Computed values

We ran PBEsol on MgHg3Te4 [Pmn21, no. 31] and found that its calculated energy separation between the highest filled and lowest empty states is 0.054 eV.